DFT results

We ran RPBE//r2SCAN+rVV10 on the etch step (*N)2(*NH)SiCl + HCl(g) + H2O(g) → (*N)2SiCl2···*NH2 + H2O(g) (HCl adding across the Si-N back bond (to *NH), with H2O as the proton's relay) on (0001) surface of β-Si3N4 terminated by Cl (6.0 nm⁻²) and NH (6.0 nm⁻²) (cell area 1.50 nm²) (remark: r2SCAN+rVV10 missed its lab check on barriers; a higher saddle may lie on the way; a lower path may exist) and found that its activation barrier (from the adsorbed state) is 3.03 eV, its transition-state energy (relative to the separated reactants) is 2.93 eV, its reverse barrier (from an intermediate) is 0.48 eV and its overall barrier (largest rise from any state to a later one, desorption included) is 3.05 eV. We ran HSE06-D3(BJ)//r2SCAN+rVV10 with a ωB97M-V cluster correction on the reaction GeCl2(g) + Cl* → GeCl3* (insertion in a surface bond) at a surface Ge atom on Cl-covered Ge(111) (1.25 nm² supercell) (remark: not checked against measurements) and found that its activation barrier (from the adsorbed state) is 1.21 eV, its transition-state energy (relative to the separated reactants) is 0.83 eV, its reverse barrier is 0.97 eV and its overall barrier (largest rise from any state to a later one) is 1.21 eV. We ran RPBE//r2SCAN+rVV10 on the etch step (*Ge)(*Si)GeCl2 + H(g) → (*Ge)GeHCl2 + *Si• (H• breaking the Ge-Si back bond, from the Ge side; once the site has reacted with 1 Cl2) on Cl-terminated Si0.5Ge0.5(100)-(2×1) with one Cl per dimer atom (at a site with one Ge that starts bonded to Cl at 2.18, Cl at 2.27, Si at 2.44 and Ge at 2.52 Å, whose 2.44 Å bond breaks, 1.22 nm² cell) (remark: r2SCAN+rVV10 missed its lab check on barriers; a lower path may exist; for an etchant aimed at that atom, though a free one may go elsewhere; includes the strain of a crowded layer; one random arrangement of the alloy; semilocal DFT tends to lower or remove radicals' barriers) and found that its activation barrier (from the adsorbed state) is 0.22 eV, its transition-state energy (relative to the separated reactants) is 0.29 eV, its reverse barrier is 1.56 eV and its overall barrier (largest rise from any state to a later one) is 0.29 eV. We ran RPBE//r2SCAN+rVV10 on the reaction O-H* + TaCl5 → O-TaCl4* + HCl (first ligand exchange) on monoclinic ZrO2(-111) with a bridging hydroxyl coverage of 4.5 OH/nm² (1.33 nm² supercell) (remark: r2SCAN+rVV10 missed its lab check on barriers; a more strongly bound state lies off this path; the saddle covers only part of the step) and found that its activation barrier (from the adsorbed state) is 0.72 eV. When the reaction PH3(g) → PH2* + H* (dissociative adsorption; PH2 goes to the Al atom and H to the Sb atom) at two bonded surface atoms (bare Al and bare Sb) on unpassivated clean AlSb(110) surface (1.61 nm² supercell) is calculated with r2SCAN+rVV10 (remark: this method missed its lab check on barriers), the activation barrier (from the adsorbed state) is 1.35 eV, the transition-state energy (relative to the separated reactants) is 0.36 eV and the reverse barrier is 0.55 eV. We ran HSE06-D3(BJ)//r2SCAN+rVV10 with a ωB97M-V cluster correction on the reaction O-Y(C5H5)2* + H2O → O-Y(C5H5)(OH)* + CpH (co-reactant's ligand exchange; following O-H* + YCp3 → O-Y(C5H5)2* + CpH; the grafted Y is bonded to one O and one OH of the surface) on low-cristobalite SiO2(101) carrying 4.9 single (Q³) SiOH groups per 100 Å² (cell area 1.63 nm²) (remark: r2SCAN+rVV10 missed its lab check on barriers) and found that its activation barrier (from the adsorbed state) is 1.28 eV, its transition-state energy (relative to the separated reactants) is 0.26 eV and its reverse barrier (from the adsorbed products) is 0.49 eV. When the reaction Ga-O + NH3 → Ga-NH2 + H-O of one molecule with one Ga-O bond in InGaZnO4 glass (at one typical 1.84 Å bond of the attacked GaO4 unit, leaving O shared by 2 Ga and 1 Zn, its other bonds at 115° and 122° to this one) is calculated with r2SCAN on r2SCAN+rVV10 geometries (remark: barely checked against measurements; a learned potential made the glass; other bonds change too; probably about 0.2 eV too low, to judge by coupled cluster on molecules; the search is unsure in glasses with a metal; includes the molecule's move from another atom, where it may react more easily; the attacked bond doesn't fully break), the activation barrier (from the molecule's lowest state beside the bond) is 0.95 eV. We ran rev-vdW-DF2//r2SCAN+rVV10 on the reaction H2O(g) → OH* + H* (dissociative adsorption) at two neighbouring top atoms (bare C and bare C) on otherwise hydrogen-terminated diamond(111) (0.88 nm² supercell) (remark: r2SCAN+rVV10 missed its lab check on barriers; a spin crossing wasn't calculated; a structure isn't fully relaxed; its electronic state is in doubt) and found that its activation barrier (from the adsorbed state) is 0.28 eV and its transition-state energy (relative to the separated reactants) is -0.06 eV. We ran rev-vdW-DF2//r2SCAN+rVV10 on the etch step (*Si)SiCl3 → *SiCl + SiCl2(g) (SiCl2 leaving; once the site has reacted with 2 HCl) on H-covered Si(110) with one adatom bound to each topmost Si (cell area 1.25 nm²) (remark: r2SCAN+rVV10 missed its lab check on barriers; a higher saddle may lie on the way; a lower path may exist; other bonds change too) and found that its activation barrier is 0.74 eV. When the ligand transfer F* + Al(C2H5)3 → C2H5* + AlF(C2H5)2, which hands C2H5 to a top Ga atom (originally bonded to 5 F) on GaF3(01-12) (5-fold-coordinated site) (2.01 nm² supercell) is calculated with ωB97M-V//r2SCAN+rVV10 (remark: r2SCAN+rVV10 missed its lab check on barriers; a lower path may exist), the activation barrier (from the adsorbed state) is 0.51 eV, the transition-state energy (relative to the separated reactants) is -2.25 eV and the reverse barrier (from the adsorbed products) is 0.55 eV. When the reaction O-H* + (O)2GaMe* → (O)3Ga* + CH4 (later ligand exchange; following O-H* + GaMe3 → O-GaMe2* + CH4 and then O-H* + O-GaMe2* → (O)2GaMe* + CH4; the grafted Ga is bonded to three O of the surface) on hydroxylated monoclinic HfO2(001), with 7.6 bridging OH per nm² (1.06 nm² cell) is calculated with RPBE//r2SCAN+rVV10 (remark: r2SCAN+rVV10 missed its lab check on barriers; a higher saddle may lie on the way; may be largely strain), the activation barrier is 2.17 eV and the reverse barrier (from the adsorbed products) is 1.00 eV. When the reaction Bi(CH3)3(g) → Bi(CH3)2* + CH3* (dissociative adsorption; Bi(CH3)2 goes to the In atom and CH3 to the P atom) at the two atoms of one dimer (bare In and bare P) on clean InP(001)-(2×4), heterodimer-terminated (cell area 2.77 nm²) is calculated with r2SCAN+rVV10 (remark: this method missed its lab check on barriers), the activation barrier (from the adsorbed state) is 2.12 eV, the transition-state energy (relative to the separated reactants) is 1.51 eV and the reverse barrier is 2.84 eV.